First-principles data

Task: estimate the r2SCAN+rVV10 result for a rearranged form of amorphous Si3N4 with NH2 and NH, after adsorbing 3.4 HF per nm² (1.16 nm² cell) (remark: a rebuilt layer, which a real surface needn't reach; one patch of a glass that a learned potential made; the starting surface has a lower form).
Answer: mean Bader charge before the modification (lifted surface N bonded to 1 H of the added atoms) -1.98 e and mean Bader charge after the modification (lifted surface N bonded to 1 H of the added atoms) -1.58 e

Q: What does r2SCAN+rVV10 give for initially unpassivated ZrN(100) with chlorine adsorbed to an areal density of 4.8 atoms/nm² (0.84 nm² supercell)?
A: The mean Bader charge before the modification (surface Zr bonded to 1 Cl of the added atoms) is 1.99 e, the mean Bader charge after the modification (surface Zr bonded to 1 Cl of the added atoms) is 2.24 e, the mean length of the intact back bonds to N before the modification (surface Zr bonded to 1 Cl of the added atoms) is 2.268 Å and the mean length of the intact back bonds to N after the modification (surface Zr bonded to 1 Cl of the added atoms) is 2.314 Å.

Task: estimate the r2SCAN+rVV10 result for initially unpassivated silicon (111), 2×2 adatom model with rest atoms, after adsorbing 1.3 fluorine atoms per nm² (1.53 nm² supercell).
Answer: mean Bader charge before the modification (surface Si bonded to 1 F of the added atoms) 0.24 e, mean Bader charge after the modification (surface Si bonded to 1 F of the added atoms) 0.91 e, mean length of the intact back bonds to Si before the modification (surface Si bonded to 1 F of the added atoms) 2.410 Å and mean length of the intact back bonds to Si after the modification (surface Si bonded to 1 F of the added atoms) 2.428 Å

Task: estimate the r2SCAN+rVV10 result for initially bare Al(100), after adsorbing 0.8 I per nm² (1.27 nm² cell).
Answer: mean Bader charge before the modification (surface Al bonded to 1 I of the added atoms) 0.00 e, mean Bader charge after the modification (surface Al bonded to 1 I of the added atoms) 0.29 e, mean length of the intact back bonds to Al before the modification (surface Al bonded to 1 I of the added atoms) 2.839 Å and mean length of the intact back bonds to Al after the modification (surface Al bonded to 1 I of the added atoms) 2.869 Å

Task: estimate the r2SCAN+rVV10 result for GaN(0001) with every outermost Ga singly capped (OH:H2O = 3:1), after adsorptive uptake of 1.0 HF nm⁻² (1.05 nm² supercell) (remark: a rebuilt layer, which a real surface needn't reach; the polar slab has an unscreened field; the starting surface has a lower form).
Answer: mean Bader charge before the modification (surface N bonded to 1 H of the added atoms) -1.66 e, mean Bader charge after the modification (surface N bonded to 1 H of the added atoms) -1.49 e, mean length of the intact back bonds to Ga before the modification (surface N bonded to 1 H of the added atoms) 1.937 Å and mean length of the intact back bonds to Ga after the modification (surface N bonded to 1 H of the added atoms) 1.943 Å

Task: estimate the r2SCAN+rVV10 result for O adsorbed on clean Au(111), coverage 13.7 nm⁻² (0.87 nm² supercell) (remark: a rebuilt layer, which a real surface needn't reach).
Answer: mean Bader charge before the modification (lifted surface Au bonded to 4 O of the added atoms) -0.03 e, mean Bader charge after the modification (lifted surface Au bonded to 4 O of the added atoms) 1.16 e, mean length of the intact back bonds to Au before the modification (lifted surface Au bonded to 4 O of the added atoms) 2.899 Å and mean length of the intact back bonds to Au after the modification (lifted surface Au bonded to 4 O of the added atoms) 3.124 Å

Q: What does r2SCAN+rVV10 give for Br adsorbed on clean Ag(111), coverage 1.2 nm⁻² (0.86 nm² supercell)?
A: The mean Bader charge before the modification (surface Ag bonded to 1 Br of the added atoms) is -0.02 e, the mean Bader charge after the modification (surface Ag bonded to 1 Br of the added atoms) is 0.10 e, the mean length of the intact back bonds to Ag before the modification (surface Ag bonded to 1 Br of the added atoms) is 2.881 Å and the mean length of the intact back bonds to Ag after the modification (surface Ag bonded to 1 Br of the added atoms) is 2.902 Å.

Task: estimate the r2SCAN+rVV10 result for initially unpassivated GaAs(110) with fluorine adsorbed to an areal density of 17.7 atoms/nm² (1.35 nm² supercell) (remark: a rebuilt layer, which a real surface needn't reach).
Answer: mean Bader charge before the modification (surface Ga bonded to 1 F of the added atoms) 0.73 e, mean Bader charge after the modification (surface Ga bonded to 1 F of the added atoms) 1.10 e, mean length of the intact back bonds to As before the modification (surface Ga bonded to 1 F of the added atoms) 2.460 Å and mean length of the intact back bonds to As after the modification (surface Ga bonded to 1 F of the added atoms) 2.457 Å

Q: What does r2SCAN+rVV10 give for a Ge(100)-(2×1) slab with one H per dimer atom, after 1.6 HF molecules per nm² are adsorbed (1.28 nm² supercell) (remark: a rebuilt layer, which a real surface needn't reach)?
A: The mean Bader charge before the modification (surface Ge bonded to 1 H of the added atoms) is 0.31 e, the mean Bader charge after the modification (surface Ge bonded to 1 H of the added atoms) is 0.63 e, the mean length of the intact back bonds to Ge before the modification (surface Ge bonded to 1 H of the added atoms) is 2.447 Å and the mean length of the intact back bonds to Ge after the modification (surface Ge bonded to 1 H of the added atoms) is 2.435 Å.

Q: What does r2SCAN+rVV10 give for the (11-20) face of 4H-SiC, initially bare, after uptake of 18.6 H per square nanometre (1.07 nm² supercell) (remark: a rebuilt layer, which a real surface needn't reach)?
A: The mean Bader charge before the modification (surface C bonded to 1 H of the added atoms) is -2.78 e, the mean Bader charge after the modification (surface C bonded to 1 H of the added atoms) is -2.21 e, the mean length of the intact back bonds to Si before the modification (surface C bonded to 1 H of the added atoms) is 1.808 Å and the mean length of the intact back bonds to Si after the modification (surface C bonded to 1 H of the added atoms) is 1.866 Å.

Q: What does r2SCAN+rVV10 give for AlN(0001) with every outermost Al singly capped (NH2:NH3 = 3:1), after adsorptive uptake of 6.0 HCl nm⁻² (1.00 nm² supercell) (remark: the polar slab has an unscreened field)?
A: The mean Bader charge before the modification (lifted surface N bonded to 1 H of the added atoms) is -1.44 e and the mean Bader charge after the modification (lifted surface N bonded to 1 H of the added atoms) is -1.14 e.

Task: estimate the r2SCAN+rVV10 result for initially bare tetragonal SrTiO3(001), SrO-ended, after replacing 14.9 O per nm² by S (1.21 nm² supercell) (remark: a rebuilt layer, which a real surface needn't reach; the slab may be too thin).
Answer: mean Bader charge before the modification (surface Ti bonded to 1 S of the added atoms) 2.32 e, mean Bader charge after the modification (surface Ti bonded to 1 S of the added atoms) 2.22 e, mean length of the intact back bonds to O before the modification (surface Ti bonded to 1 S of the added atoms) 1.948 Å and mean length of the intact back bonds to O after the modification (surface Ti bonded to 1 S of the added atoms) 1.927 Å

Task: estimate the r2SCAN+rVV10 result for initially unpassivated InP(110) with oxygen adsorbed to an areal density of 4.1 atoms/nm² (1.47 nm² supercell) (remark: a rebuilt layer, which a real surface needn't reach).
Answer: mean Bader charge before the modification (surface In bonded to 1 O of the added atoms) 0.90 e, mean Bader charge after the modification (surface In bonded to 1 O of the added atoms) 1.24 e, mean length of the intact back bonds to P before the modification (surface In bonded to 1 O of the added atoms) 2.543 Å and mean length of the intact back bonds to P after the modification (surface In bonded to 1 O of the added atoms) 2.531 Å

Task: estimate the r2SCAN+rVV10 result for a rearranged configuration of clean monoclinic ZrO2(001) after HF adsorption at 2.8 molecules/nm² (1.07 nm² supercell) (remark: a rebuilt layer, which a real surface needn't reach).
Answer: mean Bader charge before the modification (surface Zr bonded to 1 F of the added atoms) 2.62 e, mean Bader charge after the modification (surface Zr bonded to 1 F of the added atoms) 2.69 e, mean length of the intact back bonds to O before the modification (surface Zr bonded to 1 F of the added atoms) 2.116 Å and mean length of the intact back bonds to O after the modification (surface Zr bonded to 1 F of the added atoms) 2.165 Å

Task: estimate the r2SCAN+rVV10 result for fluorinated bixbyite Y2O3(111), with 3.1 bridging F per nm², after adsorbing 2.1 HF per nm² (1.94 nm² cell).
Answer: mean Bader charge before the modification (surface O bonded to 1 H of the added atoms) -1.45 e, mean Bader charge after the modification (surface O bonded to 1 H of the added atoms) -1.35 e, mean length of the intact back bonds to Y before the modification (surface O bonded to 1 H of the added atoms) 2.206 Å and mean length of the intact back bonds to Y after the modification (surface O bonded to 1 H of the added atoms) 2.482 Å

Task: estimate the r2SCAN+rVV10 result for the hydroxylated (111) surface of MgO bearing 13.1 bridging OH groups per nm², following uptake of 6.6 HCl molecules per nm² (0.92 nm² supercell) (remark: a rebuilt layer, which a real surface needn't reach).
Answer: mean Bader charge before the modification (lifted surface O bonded to 1 H of the added atoms) -1.43 e, mean Bader charge after the modification (lifted surface O bonded to 1 H of the added atoms) -1.30 e, mean length of the intact back bonds to Mg before the modification (lifted surface O bonded to 1 H of the added atoms) 2.015 Å and mean length of the intact back bonds to Mg after the modification (lifted surface O bonded to 1 H of the added atoms) 2.001 Å

Q: What does r2SCAN+rVV10 give for initially unpassivated In0.5Ga0.5As(110) with chlorine adsorbed to an areal density of 4.1 atoms/nm² (1.46 nm² supercell) (remark: a rebuilt layer, which a real surface needn't reach; the alloy is an ordered stand-in)?
A: The mean Bader charge before the modification (surface In bonded to 1 Cl of the added atoms) is 0.77 e, the mean Bader charge after the modification (surface In bonded to 1 Cl of the added atoms) is 0.99 e, the mean length of the intact back bonds to As before the modification (surface In bonded to 1 Cl of the added atoms) is 2.618 Å and the mean length of the intact back bonds to As after the modification (surface In bonded to 1 Cl of the added atoms) is 2.608 Å.

Task: estimate the r2SCAN+rVV10 result for rutile GeO2 with 8.4 substitutions per nm² (2 F for one O) on its originally clean (110) facet (1.07 nm² supercell) (remark: sensitive to the slab's thickness).
Answer: mean Bader charge before the modification (surface Ge bonded to 1 F of the added atoms) 2.56 e, mean Bader charge after the modification (surface Ge bonded to 1 F of the added atoms) 2.64 e, mean length of the intact back bonds to O before the modification (surface Ge bonded to 1 F of the added atoms) 1.896 Å and mean length of the intact back bonds to O after the modification (surface Ge bonded to 1 F of the added atoms) 1.881 Å

Task: estimate the r2SCAN+rVV10 result for initially bare Cu2O(111), after adsorbing 2.4 HBr per nm² (1.24 nm² cell) (remark: a rebuilt layer, which a real surface needn't reach).
Answer: mean Bader charge before the modification (lifted surface Cu bonded to 2 Br of the added atoms) 0.63 e, mean Bader charge after the modification (lifted surface Cu bonded to 2 Br of the added atoms) 0.57 e, mean length of the intact back bonds to Cu before the modification (lifted surface Cu bonded to 2 Br of the added atoms) 2.703 Å and mean length of the intact back bonds to Cu after the modification (lifted surface Cu bonded to 2 Br of the added atoms) 2.925 Å

Task: estimate the r2SCAN+rVV10 result for initially bare α-Al2O3(0001), after replacing 2.9 O per nm² by S (1.37 nm² cell) (remark: a rebuilt layer, which a real surface needn't reach).
Answer: mean Bader charge before the modification (surface Al bonded to 1 S of the added atoms) 2.57 e, mean Bader charge after the modification (surface Al bonded to 1 S of the added atoms) 2.53 e, mean length of the intact back bonds to O before the modification (surface Al bonded to 1 S of the added atoms) 1.779 Å and mean length of the intact back bonds to O after the modification (surface Al bonded to 1 S of the added atoms) 1.822 Å

Task: estimate the r2SCAN+rVV10 result for initially clean amorphous InGaZnO4 with 7.7 O atoms per nm² replaced by S (1.16 nm² supercell) (remark: a rebuilt layer, which a real surface needn't reach; one patch of a glass that a learned potential made; the slab may be too thin).
Answer: mean Bader charge before the modification (surface Zn bonded to 2 S of the added atoms) 1.28 e, mean Bader charge after the modification (surface Zn bonded to 2 S of the added atoms) 1.08 e, mean length of the intact back bonds to O before the modification (surface Zn bonded to 2 S of the added atoms) 1.904 Å and mean length of the intact back bonds to O after the modification (surface Zn bonded to 2 S of the added atoms) 1.898 Å